We ran HISS on the AgAl(110) surface (space group P4/mmm, #123) (10.1 Å thick layer) (remark: doubtful) and found that its density of states within about 0.2 eV of the Fermi energy is 0.302 states/eV per atom. We ran r²SCAN+SOC on arsenic replacing tin in Ti5Sn3 (space group P6_3/mcm, #193) (1 in every 12 substituted) (remark: doubtful: it includes the strain energy of another functional's geometry) and found that its substitution energy E_sub is -1.35 eV. When Ti3Cu (space group P4/mmm, #123) is calculated with HSE06 hybrid DFT (remark: doubtful: the average over energy may be far from the value at the Fermi level itself, and can even change the other way), the density of states within about 0.4 eV of the Fermi energy is 0.653 states/eV per atom. We ran r²SCAN+rVV10 on Ni substituting for In in InN (space group F-43m) (1 in 16) and found that its total magnetic moment per cell is 2.926 μ_B and its largest local spin magnetic moment μ_spin is 1.747 μ_B. We ran r2SCAN meta-GGA on the MgPtPdGe(110) surface (space group F-43m, #216) (6.6 Å thick layer) (remark: doubtful) and found that its density of states within about 0.2 eV of the Fermi energy is 0.480 states/eV per atom. When the CaCu2GeSe4(100) surface (space group I-42m, #121) (15.2 Å thick layer) is calculated with WC (remark: doubtful: it includes the strain energy of another functional's geometry), the E_surf is 0.63 J/m^2. When AgIn4 (space group I4/mmm, #139) is calculated with WC, the volume is 23.6 Å^3/atom. When In2BiSe3S (space group C2/m, #12) is calculated with SevenNet-0 (machine-learned potential), the volume is 29.4 Å^3/atom. We ran PET-OMat-S (machine-learned potential) on Sc5Al3 (space group I4/mmm, #139) and found that its compression modulus is 65 GPa. When InGa5Te3Se3 (space group Cm, #8) is calculated with MACE-MPA-0+D3(BJ) (machine-learned potential), the compression modulus is 26 GPa. When Ca2Hf3O8 (space group C2/m) is calculated with HSEsol, the calculated E_g^dir is 5.919 eV. When the (001) surface of W2Pt4Ni3 (space group C2/m) (15.1 Å film) is calculated with HSE06 hybrid DFT, the calculated band gap is 0.00 eV. When the Ir8Ni3(001) surface (space group C2/m, #12) (9.3 Å thick layer) is calculated with optB88-vdW, the density of states within about 0.2 eV of the Fermi energy is 1.697 states/eV per atom. When tantalum replacing titanium (6-fold site) in Ti2W2AlC3 (space group P6_3mc, #186) (6.25% Ta doping) is calculated with r2SCAN meta-GGA, the a-axis lattice constant is 3.038 angstrom, the c-axis length is 23.67 angstrom, the average distance from the dopant site to its 6 nearest neighbors is 2.187 angstrom and the volume change per atom is 0.439 %. We ran PET-MAD-S 1.6 (machine-learned potential) on ordered SrBiCuS2Te0.5Se0.5 (space group Amm2, #38) and found that its formation energy from the elements is -0.99 eV/atom. When the (110) surface of TaW5Mo4 (space group P4/mmm) (4.5 Å film) is calculated with r2SCAN meta-GGA, the mean NN distance is 2.570 angstrom, the distance between the top and bottom atomic planes of the slab is 2.255 angstrom and the shortest nearest-neighbor distance is 2.553 angstrom. When NaYCoWO6 (space group P2_1, #4) is calculated with DFT-LDA, the calculated E_LUMO − E_HOMO is 0.000 eV. When Sb substituting for P (site 2 of 2) in HgP2 (space group Cm) (1 in 24) is calculated with HSE06+D3(BJ), the substitution energy E_sub is 0.45 eV. We ran HISS on the Pb2CdSeTe2(11-20) surface (space group P3m1, #156) (4.4 Å thick layer) and found that its calculated band gap is 1.99 eV. We ran DFT-LDA on Rb2Cu2Mn2TeS3 (space group C2) (remark: not the ground state; doubtful: it includes the strain energy of another functional's geometry) and found that its formation energy from the elements is -0.60 eV/atom. We ran r2SCAN meta-GGA on lanthanum replacing calcium (next to 3 Ag, 6 P and 3 Zn) in Ca3Ag2Zn2P4 (space group P-3m1, #164) (1 in every 9 substituted) and found that its density of states within about 0.4 eV of the Fermi energy is 0.184 states/eV per atom. We ran HSE06 hybrid DFT on gallium replacing germanium in BaMg2Zn2Ge2 (space group R-3m, #166) (1 in every 8 substituted) and found that its substitution energy E_sub is 0.03 eV. We ran DFT (PBEsol) on V3Mn2ReCo3Pt3 (space group P-1, #2) (remark: doubtful) and found that its formation energy from the elements is -0.31 eV/atom. We ran r2SCAN meta-GGA on a neutral zinc vacancy (site 3 of 4) in AgCu4Zn8 (space group C2/m, #12) (26-site supercell) and found that its density of states within about 0.4 eV of the Fermi energy is 0.262 states/eV per atom. When selenium replacing sulfur in Y3InS (space group Cmcm, #63) (1 in every 6 substituted) is calculated with r2SCAN meta-GGA, the density of states within about 0.4 eV of the Fermi energy is 0.708 states/eV per atom. When a neutral gold interstitial in MnAu14Ge (space group Amm2, #38) (32 atoms per supercell, pure elements as reference) is calculated with DFT (PBEsol), the energy of formation is 2.13 eV. We ran MGGAC on the Nb2RuAl3(10-10) surface (space group P6_3/mmc, #194) (8.9 Å thick layer) and found that its density of states within about 0.2 eV of the Fermi energy is 0.573 states/eV per atom. We ran HSE06 hybrid DFT on neutral molybdenum on the beryllium site (12-fold site) in Be12Mo (space group I4/mmm, #139) (52-site supercell) and found that its density of states within about 0.4 eV of the Fermi energy is 0.169 states/eV per atom. When the Fe4Pt5(110) surface (space group I4/mmm, #139) (22.7 Å thick layer) is calculated with DFT (PBEsol), the magnetic moment is 1.46 μ_B/atom. When the GaAlS3(010) surface (space group Pnma, #62) (5.3 Å thick layer) is calculated with HISS, the conduction band minimum below the vacuum level is 3.81 eV. When phosphorus replacing sulfur (site 1 of 2) in a sheet of Pt3TeS4Se (1 in every 16 substituted) is calculated with DFT (PBEsol), the substitution energy E_sub is 0.99 eV. When the (010) surface of GeSiCSn (space group Pmm2) (13.2 Å film) is calculated with HSE12s, the calculated band gap is 0.00 eV.